Computed values

formula, space group, system, method, remark, formation energy E_f of the defect with charge +1 for a Fermi level at the top of the valence band [eV], formation energy E_f of the defect with charge 0 for a Fermi level at the top of the valence band [eV], formation energy E_f of the defect with charge -1 for a Fermi level at the top of the valence band [eV]
strontium gallium tantalate, I4/m, "La substituting for Sr (La_Sr), in the growth that favours it most", r²SCAN with HSE06 band edges, further charges may be stable, -3.45, 1.42, 7.30